Compound & Symmetry & Case & Theory & Remark & Result \\
\hline
bare Cu(111) slab & - & reaction imidazole → N2C3H3* + H* (by N-H scission), 0.88 nm² cell, gas at 10 Pa & transition-state theory on rev-vdW-DF2//r2SCAN+rVV10 & this method missed its lab check on sticking probabilities; with estimated vibrations & base-10 logarithm of the unimolecular rate constant from the adsorbed state in s⁻¹ at 250 °C 1.3 \\
a-InGaZnO$_{4}$ at a low density of 5.24 g/cm³ & - & O atom (bonded to 1 In and 2 Ga at 1.83 to 2.20 Å), defect-free, quenched sample 3 & LAK on r2SCAN geometries & such values missed their lab check; a learned potential made the glass & C_Q (e²qQ/h) of ¹⁷O 6.00 MHz \\
HfO$_{2}$ & Pca2$_{1}$ & substitutional Ag impurity at the Hf site & HSE06 hybrid DFT & - & ZPL position for electron capture by a center of charge -2 3.10 eV; E$_{rel}$ (e⁻ capture at q = -2) 1.09 eV; average phonon energy for electron capture in charge state -2 67 meV; lower bound on the electron–phonon coupling strength (Huang–Rhys S) for electron capture at defect charge -2 16.1; configuration-coordinate crossing-point barrier for electron capture by the -2 charge state 0.93 eV; PL band maximum ħω_max for radiative capture of a CBM electron in charge state -2 2.01 eV \\
W(C$_{2}$H$_{5}$)F$_{2}$ adsorbed on the W(110) surface & - & - & rev-vdW-DF2 & this method missed its lab check & formation energy (reference phases: W(s), CH$_{4}$(g), HF(g), H$_{2}$(g)) -1.17 eV \\